Simulation summary

Cu$_{2}$ScSe$_{3}$ (No. 12) / r²SCAN (remark: metallic, and in good metals electrons carry most of the heat) / Pugh's ratio B/G 2.31 / longitudinal sound velocity 3.71 km s⁻¹ / shear wave velocity 1.94 km s⁻¹ / Debye-averaged speed of sound 2.17 km s⁻¹ / θ$_{D}$ 234 K / minimum lattice thermal conductivity κ$_{min}$ 0.56 W/m-K
Bi2MgO6 (P42/mnm) / r²SCAN / Pugh's ratio B/G 2.02 / longitudinal sound velocity 5.49 km s⁻¹ / shear wave velocity 3.00 km s⁻¹ / Debye-averaged speed of sound 3.34 km s⁻¹ / θ$_{D}$ 427 K / minimum lattice thermal conductivity κ$_{min}$ 1.2 W/m-K
Cu4Au5Ge (P4/mmm) / r²SCAN / N_3d(E$_{F}$) of Cu in states/(eV·Cu atom) 0.11 / N_5d(E$_{F}$) of Au in states/(eV·Au atom) 0.090 / N_4s(E$_{F}$) of Ge in states/(eV·Ge atom) 0.072 / N_4p(E$_{F}$) of Ge in states/(eV·Ge atom) 0.42
CsLiNbCl$_{6}$ (No. 163) / r2SCAN+rVV10 / in-plane electron effective mass m*$_{ab}$ 10 m_0 / electron effective mass along c 22 m_0